AlGa₂AsSb₂ (space group Imm2), neutral Sb(Al) center, 30 atoms per supercell | PBEsol | average outward relaxation of the first-neighbor shell around the defect 0.239 Å | largest host-atom relaxation distance 0.365 Å
WMo3S3Se5 (space group P3m1), neutral Se-on-Mo antisite (site 1 of 3), 36-atom cell | PBE+D3(BJ) | average outward relaxation of the first-neighbor shell around the defect 0.135 Å | largest host-atom relaxation distance 0.202 Å